formula	case	theory	remark	initial-state gallium 1s core-electron binding energy minus its mean value in the film without defects [eV]	Ga 1s BE shift (initial state only, same atom, defective minus pristine) [eV]
am-InGaZnO4	Ga atom (bonded to 4 O; 3.31 Å from the defect) at an O vacancy (charge +2; the missing O was bonded to 1 In, 1 Ga and 1 Zn; nearest metals Ga at 2.3 Å, In at 2.5 Å, Zn at 2.7 Å, Ga at 2.7 Å and Ga at 3.2 Å)	r²SCAN	not checked against measurements; a learned potential made the glass; without the cell's charged background, about 0.2 eV higher per unit of positive charge; with the core hole its sign may differ	0.36	0.32